First-principles data

r2SCAN gives AgMg2InS4 (space group Cm) (remark: signs depend on the cell's orientation) a piezoelectric tensor component e31 of 0.43 C/m², a piezoelectric tensor component e32 of -0.02 C/m², a piezoelectric tensor component e33 of -0.05 C/m² and a piezoelectric tensor component e35 of 0.09 C/m².
r2SCAN gives Tb3CuSnS7 (space group P63) (remark: signs depend on the cell's orientation) a piezoelectric tensor component e14 of 0.07 C/m², a piezoelectric tensor component e15 of 0.17 C/m², a piezoelectric tensor component e31 of 0.10 C/m² and a piezoelectric tensor component e33 of -0.90 C/m².
r²SCAN+rVV10 and r²SCAN gives sulvanite-type copper vanadium telluride (remark: signs depend on the cell's orientation) a piezoelectric tensor component e14 of -0.14 C/m².
r²SCAN+rVV10 and r²SCAN predicts that Au3VSe4 (space group P-43m) (remark: signs depend on the cell's orientation) has a piezoelectric tensor component e14 of -0.20 C/m².
r²SCAN+rVV10 and r²SCAN gives SrAu2SiSe4 (space group I222) (remark: signs depend on the cell's orientation) a piezoelectric tensor component e14 of 0.40 C/m², a piezoelectric tensor component e25 of 0.13 C/m² and a piezoelectric tensor component e36 of 1.02 C/m².
r2SCAN gives Sr2VO3(PO4) (space group Cm) (remark: signs depend on the cell's orientation) a piezoelectric tensor component e11 of 0.07 C/m², a piezoelectric tensor component e12 of 0.07 C/m², a piezoelectric tensor component e13 of 0.09 C/m², a piezoelectric tensor component e15 of -0.01 C/m², a piezoelectric tensor component e24 of -0.03 C/m² and a piezoelectric tensor component e26 of -0.07 C/m².
r²SCAN+U and HSE06 predicts that Zr9VO20 (space group P1) (remark: signs depend on the cell's orientation) has a piezoelectric tensor component e21 of -0.13 C/m², a piezoelectric tensor component e22 of 0.29 C/m², a piezoelectric tensor component e23 of 0.09 C/m², a piezoelectric tensor component e24 of 0.05 C/m², a piezoelectric tensor component e25 of -0.12 C/m² and a piezoelectric tensor component e26 of 0.01 C/m².
r2SCAN predicts that Ca3Si2O7 (tricalcium disilicate) (space group Ima2) (remark: signs depend on the cell's orientation) has a piezoelectric tensor component e15 of -0.34 C/m², a piezoelectric tensor component e24 of -0.03 C/m², a piezoelectric tensor component e31 of -0.17 C/m², a piezoelectric tensor component e32 of 0.08 C/m² and a piezoelectric tensor component e33 of 0.02 C/m².
r²SCAN+rVV10 and r²SCAN predicts that brushite CaHPO4·2H2O (remark: signs depend on the cell's orientation) has a piezoelectric tensor component e11 of 0.23 C/m², a piezoelectric tensor component e12 of 0.05 C/m², a piezoelectric tensor component e13 of 0.06 C/m², a piezoelectric tensor component e15 of 0.04 C/m², a piezoelectric tensor component e24 of -0.03 C/m² and a piezoelectric tensor component e26 of 0.03 C/m².
r2SCAN gives Y4Al4O11 (space group P1) (remark: signs depend on the cell's orientation) a piezoelectric tensor component e21 of 0.18 C/m², a piezoelectric tensor component e22 of -0.07 C/m², a piezoelectric tensor component e23 of 0.07 C/m², a piezoelectric tensor component e24 of 0.16 C/m², a piezoelectric tensor component e25 of -0.12 C/m² and a piezoelectric tensor component e26 of -0.06 C/m².
r2SCAN predicts that GaTiSbO6 (space group P42nm) (remark: signs depend on the cell's orientation) has a piezoelectric tensor component e15 of -0.23 C/m², a piezoelectric tensor component e31 of -0.33 C/m² and a piezoelectric tensor component e33 of 0.04 C/m².
r2SCAN predicts that Zr3O3N2 (space group Cm) (remark: signs depend on the cell's orientation) has a piezoelectric tensor component e11 of -0.01 C/m², a piezoelectric tensor component e12 of -0.16 C/m², a piezoelectric tensor component e13 of -0.21 C/m², a piezoelectric tensor component e15 of -0.02 C/m², a piezoelectric tensor component e24 of -0.14 C/m² and a piezoelectric tensor component e26 of -0.07 C/m².
r2SCAN gives ZnGa2Se2S2 (space group C2) (remark: signs depend on the cell's orientation) a piezoelectric tensor component e34 of -0.04 C/m² and a piezoelectric tensor component e36 of -0.02 C/m².
r2SCAN gives InGaS3 (space group P61) (remark: signs depend on the cell's orientation) a piezoelectric tensor component e14 of -0.01 C/m², a piezoelectric tensor component e15 of 0.04 C/m², a piezoelectric tensor component e31 of 0.00 C/m² and a piezoelectric tensor component e33 of -0.06 C/m².
r²SCAN+rVV10 and r²SCAN predicts that 4H-tin(IV) sulfide (remark: signs depend on the cell's orientation) has a piezoelectric tensor component e15 of 0.06 C/m², a piezoelectric tensor component e31 of 0.00 C/m² and a piezoelectric tensor component e33 of 0.02 C/m².
r2SCAN gives LaScGe2O7 (space group C2) (remark: signs depend on the cell's orientation) a piezoelectric tensor component e14 of 0.33 C/m², a piezoelectric tensor component e16 of 0.17 C/m², a piezoelectric tensor component e21 of -0.20 C/m², a piezoelectric tensor component e22 of -0.50 C/m², a piezoelectric tensor component e23 of -0.49 C/m² and a piezoelectric tensor component e25 of 0.13 C/m².
r²SCAN+U and HSE06 predicts that MnTaWO6 (space group P42nm) (remark: signs depend on the cell's orientation) has a piezoelectric tensor component e15 of 0.19 C/m², a piezoelectric tensor component e31 of -0.65 C/m² and a piezoelectric tensor component e33 of -0.16 C/m².
r²SCAN+U and HSE06 predicts that Mg3Fe3(PO4)4 (space group P1) (remark: signs depend on the cell's orientation) has a piezoelectric tensor component e11 of -0.01 C/m², a piezoelectric tensor component e12 of 0.01 C/m², a piezoelectric tensor component e13 of 0.03 C/m², a piezoelectric tensor component e14 of 0.01 C/m², a piezoelectric tensor component e15 of -0.01 C/m² and a piezoelectric tensor component e16 of 0.00 C/m².
r2SCAN predicts that CsNdNb2O7 (space group Pmc21) (remark: signs depend on the cell's orientation) has a piezoelectric tensor component e15 of 0.02 C/m², a piezoelectric tensor component e24 of 1.77 C/m², a piezoelectric tensor component e31 of 0.05 C/m², a piezoelectric tensor component e32 of 0.00 C/m² and a piezoelectric tensor component e33 of 1.16 C/m².
r2SCAN predicts that CaZnSi2N4 (space group I-4) (remark: signs depend on the cell's orientation) has a piezoelectric tensor component e14 of 0.55 C/m², a piezoelectric tensor component e15 of 0.46 C/m², a piezoelectric tensor component e31 of 0.44 C/m² and a piezoelectric tensor component e36 of 1.04 C/m².
r2SCAN predicts that V2O5 (vanadia) (space group Cc) (remark: signs depend on the cell's orientation) has a piezoelectric tensor component e31 of -0.20 C/m², a piezoelectric tensor component e32 of -0.12 C/m², a piezoelectric tensor component e33 of -0.70 C/m² and a piezoelectric tensor component e35 of -0.22 C/m².
r²SCAN+U and HSE06 gives MgMn2Si4O12 (space group C2) (remark: signs depend on the cell's orientation) a piezoelectric tensor component e34 of -0.04 C/m² and a piezoelectric tensor component e36 of -0.24 C/m².
r2SCAN predicts that alpha-quartz silicon dioxide (remark: signs depend on the cell's orientation) has a piezoelectric tensor component e11 of 0.17 C/m² and a piezoelectric tensor component e14 of 0.05 C/m². Measurements on it find a piezoelectric coefficient e14 of -0.041 C/m² (α-quartz, single crystal, 293 K, left-handed quartz).
r²SCAN+rVV10 and r²SCAN gives C2H4AgN5O5 (space group Cc) (remark: signs depend on the cell's orientation) a piezoelectric tensor component e31 of -0.07 C/m², a piezoelectric tensor component e32 of -0.21 C/m², a piezoelectric tensor component e33 of -0.34 C/m² and a piezoelectric tensor component e35 of -0.02 C/m².
r2SCAN predicts that LaSnF7 (space group P21) (remark: signs depend on the cell's orientation) has a piezoelectric tensor component e34 of 0.00 C/m² and a piezoelectric tensor component e36 of -0.07 C/m².
r2SCAN predicts that BaIn(BF4)F2 (space group P1) (remark: signs depend on the cell's orientation) has a piezoelectric tensor component e21 of 0.14 C/m², a piezoelectric tensor component e22 of 0.49 C/m², a piezoelectric tensor component e23 of 0.01 C/m², a piezoelectric tensor component e24 of 0.05 C/m², a piezoelectric tensor component e25 of -0.04 C/m² and a piezoelectric tensor component e26 of 0.03 C/m².
r²SCAN+U and HSE06 gives MgSc2MoO6 (space group P1) (remark: signs depend on the cell's orientation) a piezoelectric tensor component e31 of -0.36 C/m², a piezoelectric tensor component e32 of -0.11 C/m², a piezoelectric tensor component e33 of -0.59 C/m², a piezoelectric tensor component e34 of 0.13 C/m², a piezoelectric tensor component e35 of 0.20 C/m² and a piezoelectric tensor component e36 of -0.04 C/m².
r²SCAN+rVV10 and HSE06 gives Mg3MnTe4 (space group Pmn21) (remark: signs depend on the cell's orientation) a piezoelectric tensor component e15 of 0.09 C/m², a piezoelectric tensor component e24 of 0.09 C/m², a piezoelectric tensor component e31 of 0.12 C/m², a piezoelectric tensor component e32 of 0.12 C/m² and a piezoelectric tensor component e33 of -0.23 C/m².
r2SCAN predicts that PbGa2O4 (space group Ama2) (remark: signs depend on the cell's orientation) has a piezoelectric tensor component e15 of -0.35 C/m², a piezoelectric tensor component e24 of -0.39 C/m², a piezoelectric tensor component e31 of -0.44 C/m², a piezoelectric tensor component e32 of -0.27 C/m² and a piezoelectric tensor component e33 of 0.17 C/m².
r²SCAN+rVV10 and r²SCAN predicts that wurtz-kesterite Ag2CdSnS4 (remark: signs depend on the cell's orientation) has a piezoelectric tensor component e31 of 0.02 C/m², a piezoelectric tensor component e32 of -0.03 C/m², a piezoelectric tensor component e33 of 0.00 C/m² and a piezoelectric tensor component e35 of -0.21 C/m².
r²SCAN+U and HSE06 predicts that Cr4OF11 (space group P2) (remark: signs depend on the cell's orientation) has a piezoelectric tensor component e34 of 0.02 C/m² and a piezoelectric tensor component e36 of 0.00 C/m².
r2SCAN predicts that Lu2Ti2O7 (lutetium titanate) (space group P21) (remark: signs depend on the cell's orientation) has a piezoelectric tensor component e14 of 0.05 C/m², a piezoelectric tensor component e16 of -0.14 C/m², a piezoelectric tensor component e21 of -0.07 C/m², a piezoelectric tensor component e22 of -1.26 C/m², a piezoelectric tensor component e23 of -0.44 C/m² and a piezoelectric tensor component e25 of 0.04 C/m².